DFT results

## hydroxylated monoclinic HfO2(-111), with 2.3 terminal OH and 2.3 bridging OH per nm², reaction [C6H6N]* + Ru(EtCp)2 → EtCp* + [C6H6N]Ru(EtCp) (Ru(EtCp)2 = bis(ethylcyclopentadienyl)ruthenium) at a full inhibitor layer of aniline (bound by aniline + OH* → C6H6N* + H2O; 4.6 per nm²), less one molecule per cell,, 1.31 nm² cell, gas at 10 Pa
transition-state theory on r2SCAN+rVV10 results
remark: not checked against measurements; from a constrained structure, not a true saddle; the final products' energy is unknown; with estimated vibrations
log10 of the net rate per site in s⁻¹, ignoring competing reactions (150 °C): -67.9
log10 of the net rate per site in s⁻¹, ignoring competing reactions (250 °C): -55.2
log10 of the net rate per site in s⁻¹, ignoring competing reactions (350 °C): -46.5

## pristine (100) surface of TiN, MoO2Cl2 adsorbed on a full inhibitor layer of isopropanol (bound by iPrOH → C3H7O* + ½ H2; 5.0 per nm²), cell footprint 1.78 nm²
rev-vdW-DF2//r2SCAN+rVV10 results
remark: not checked against measurements; its electronic state is in doubt; the adsorbed precursor is ionized, so this holds only at about one per cell
molecular adsorption energy (negative if bound): -0.78 eV

## bare Ru(10-10), reaction Ru(EtCp)2 → C14H17Ru* + H* (by C-H scission; Ru(EtCp)2 = bis(ethylcyclopentadienyl)ruthenium) at a full inhibitor layer of (dimethylamino)trimethylsilane (bound by SiMe3(NMe2) → SiC5H14N* + ½ H2; 2.2 per nm²), 0.92 nm² cell, gas at 10 Pa
transition-state theory on rev-vdW-DF2//r2SCAN+rVV10 results
remark: not checked against measurements; its electronic state is in doubt; r2SCAN+rVV10's magnetism here may be an artefact; with estimated vibrations
Arrhenius activation energy of the reaction from the adsorbed state (250 °C): 0.54 eV
log10 of the rate constant of the reaction from the adsorbed state in s⁻¹ (250 °C): 8.4
log10 of the reverse rate constant in s⁻¹ (250 °C): 6.3
log10 of the reaction probability per collision (250 °C): -1.7

## α-cristobalite SiO2(101) surface with 4.9 OCH3 groups per nm², reaction C-H* + RuO4 → C-(RuO4·H)*, cell footprint 1.63 nm²
optB88-vdW//r2SCAN+rVV10 results
remark: not checked against measurements
reaction energy (from the separated reactants to the adsorbed products, with the surface annealed): -1.47 eV

## clean Cu(111) surface, reaction Cu-[C4H11Si]* + HfCl4 → Cu-HfCl3* + [C4H11Si]Cl at a full inhibitor layer of butylsilane (bound by SiH3(nBu) → SiC4H11* + ½ H2; 6.1 per nm²), less one molecule per cell,, 1.48 nm² slab cell, gas phase at 10 Pa
transition-state theory on rev-vdW-DF2//r2SCAN+rVV10 results
remark: not checked against measurements; from a constrained structure, not a true saddle; with estimated vibrations
log10 of the net rate per site in s⁻¹, ignoring competing reactions (150 °C): -24.0
log10 of the net rate per site in s⁻¹, ignoring competing reactions (250 °C): -19.4
log10 of the net rate per site in s⁻¹, ignoring competing reactions (350 °C): -16.3

## clean W(110) surface, MoCl5 adsorbed on a full inhibitor layer of octylphosphonic acid (bound by OctPO3H2 → PC8H18O3* + ½ H2; 5.4 per nm²), less one molecule per cell,, cell footprint 1.48 nm²
optB88-vdW//r2SCAN+rVV10 results
remark: not checked against measurements; includes a rearrangement of the surface; the adsorbed precursor is ionized, so this holds only at about one per cell; the reference layer relaxed to a lower form
molecular adsorption energy (negative if bound): -1.62 eV

## O-Mo(PhEt)(PhEt·H)*-modified a-Ta2O5 (4.7 OH per square nanometre), the chemisorbed product of O-H* + Mo(PhEt)2 → O-Mo(PhEt)(PhEt·H)*, reaction Mo(PhEt)(PhEt·H)* + H2 → MoH(PhEt)(PhEt·H)* + H* (with that H on an atom that held the fragment), cell footprint 1.27 nm²
optB88-vdW//r2SCAN+rVV10 results
remark: not checked against measurements; a higher saddle may lie on the way; a lower path may exist; includes a rearrangement of the surface; one patch of a glass that a learned potential made; the adsorbed and transition states count from slightly different forms of the surface; the precursor's own reaction is doubtful; the reference surface isn't in its lowest form; the slab has a lower form; the surface rearranged as it relaxed
activation barrier (from the adsorbed state): 1.49 eV

## amorphous Al2O3 film surface with an areal OH density of 7.2/nm², reaction WOCl4 → WOCl3* + Cl* at a full inhibitor layer of aniline (bound by aniline + OH* → C6H6N* + H2O; 4.5 per nm²), 1.11 nm² slab cell, gas phase at 10 Pa
transition-state theory on rev-vdW-DF2//r2SCAN+rVV10 results
remark: not checked against measurements; from a constrained structure, not a true saddle; one patch of a glass that a learned potential made; the final products' energy is unknown; the slab has a lower form; with estimated vibrations
log10 of the net rate per site in s⁻¹, ignoring competing reactions (250 °C): -41.3
log10 of the net rate per site in s⁻¹, ignoring competing reactions (400 °C): -32.5
log10 of the net rate per site in s⁻¹, ignoring competing reactions (550 °C): -26.9